Computed values

1. V10CrMo (#12): MACE-MPA-0 (machine-learned potential) bulk modulus B_0 203 GPa
2. In3As2Sb (#31): DFT-PBEsol bulk modulus B_0 50 GPa
3. VIrNi (#194): DFT-PBEsol bulk modulus B_0 287 GPa
4. MgTeSe4 (P2/c): DFT-PBEsol bulk modulus B_0 40 GPa
5. HfNbMo3 (#160): MACE-MPA-0 (machine-learned potential) bulk modulus B_0 244 GPa
6. MnPtNi2 (#123): DFT-HSE06 bulk modulus B_0 149 GPa
7. Cu2HgSiSTeSe2 (#8): PET-OMat-S (machine-learned potential) bulk modulus B_0 57 GPa
8. PbGe2Te3 (#8): DFT-r2SCAN bulk modulus B_0 28 GPa
9. ordered Ag2ZnIn0.5Ga0.5 (#65): DFT-HSE06 bulk modulus B_0 78 GPa
10. Cd5HgTe6 (#156): PET-MAD-S 1.6 (machine-learned potential) bulk modulus B_0 38 GPa
11. Ti2NbRh3 (#123): DFT-PBEsol bulk modulus B_0 222 GPa
12. TiRh4 (#87): DFT-PBEsol bulk modulus B_0 261 GPa
13. ordered ReAs1.5P2.5 (#1): PET-OMat-S (machine-learned potential) bulk modulus B_0 123 GPa
14. RuAl5 (#140): DFT-PBEsol bulk modulus B_0 110 GPa
15. B4P2AsSb (Amm2): DFT-PBEsol bulk modulus B_0 142 GPa
16. Ba4PBiO (#107): DFT-PBEsol bulk modulus B_0 37 GPa
17. Be3Zn2S3Se2 (#160): PET-OMat-S (machine-learned potential) bulk modulus B_0 72 GPa
18. CuGaSn (#216): DFT-PBEsol bulk modulus B_0 80 GPa
19. Rb2HgSiSe4 (#121): DFT-PBEsol bulk modulus B_0 22 GPa
20. YScCu2Ga2 (#164): DFT-HSE06 bulk modulus B_0 90 GPa
21. HgYAuGa (#216): DFT-HSE06 bulk modulus B_0 82 GPa
22. GeTe3 (#123): DFT (LDA) bulk modulus B_0 58 GPa
23. CsAuZnTe2 (#67): DFT-PBEsol bulk modulus B_0 19 GPa
24. AgPtCu4 (#216): EAM (force field) bulk modulus B_0 149 GPa
25. Ag5Pt (#65): DFT-PBEsol bulk modulus B_0 141 GPa
26. Mg2TaIn (#123): DFT-HSE06 bulk modulus B_0 88 GPa
27. tetragonal ZrOS: PET-OMAD-S (machine-learned potential) bulk modulus B_0 176 GPa
28. Rb2CaZnF6 (#225): DFT-PBEsol bulk modulus B_0 65 GPa
29. Cd2Si (#225): DFT (LDA) bulk modulus B_0 69 GPa
30. CaRhAlSi2 (I-4m2): DFT-HSE06 bulk modulus B_0 115 GPa
31. Mg3RhAg2 (#123): DFT-HSE06 bulk modulus B_0 76 GPa
32. Hf2Zr3TaCu2 (#107): PET-OMat-S (machine-learned potential) bulk modulus B_0 113 GPa